First-principles data

According to PBEsol, tetragonal AlMgK2Ge2 (P-4m2) has a formation enthalpy of -0.19 eV per atom.

At the r2SCAN level, monoclinic HZO (P21) shows a formation enthalpy of -3.75 eV per atom.

At the r2SCAN level, tetragonal Ti2Sr3BaGe2O12 (P4/mmm) shows a formation enthalpy of -2.93 eV per atom.

According to r²SCAN+rVV10, trigonal SnZnS2Cl2 (P-3m1) has a formation enthalpy of -0.96 eV per atom.

At the HSE06 level, Hf11WN16 (P-4) shows a formation enthalpy of -1.48 eV per atom.

At the r2SCAN level, tetragonal BiSnPt6 (I4mm) shows a formation enthalpy of -0.20 eV per atom.

At the HSE06 level, monoclinic Al3GaN4 (Pm) shows a formation enthalpy of -1.27 eV per atom.

At the vdW-DF-cx level, Bi2SeS3 (Cmc21) shows a formation enthalpy of -0.32 eV per atom.

According to r2SCAN, tetragonal Ir4NdCsSi4 (P4/nmm) has a formation enthalpy of -0.82 eV per atom.

According to r²SCAN+rVV10, orthorhombic Hg7Mg2Se2S7 (Imm2) has a formation enthalpy of -0.52 eV per atom.

At the r2SCAN level, trigonal HfSi2N4 (P-3m1) shows a formation enthalpy of -1.27 eV per atom.

According to r2SCAN, orthorhombic Ir3Bi2Te9 (Cmcm) has a formation enthalpy of -0.20 eV per atom.

According to HSE06, rhombohedral WIn2N4 (R-3) has a formation enthalpy of -0.04 eV per atom.

According to r2SCAN, orthorhombic GaW2B2 (Pmmn) has a formation enthalpy of -0.23 eV per atom.

At the r2SCAN level, tetragonal Tl3W4Nb4Ti4 (I4/mmm) shows a formation enthalpy of 0.02 eV per atom.

According to r²SCAN+U, triclinic Si3O5 (P1) has a formation enthalpy of -2.83 eV per atom.